Task: estimate the MS0 result for ordered Sn₀.₅Ge₀.₅HfBr₆ (space group C2/m, No. 12) (remark: doubtful: it includes the strain energy of another functional's geometry).
Answer: energy of mixing ΔE_mix (reference states: SnHfBr₆ and GeHfBr₆, both in space group C2/m) 1.326 meV/atom